{"compound": "Mn4S3Se", "space_group": "Cm", "method": "r2SCAN+rVV10", "remark": "not the ground state", "largest spin moment on one atom [μB]": 4.484}
{"compound": "Rb2VCl3F", "space_group": "Immm", "system": "+2.4% strain along [001], no Poisson relaxation", "method": "PBEsol+U", "remark": "not the ground state", "largest spin moment on one atom [μB]": 2.706}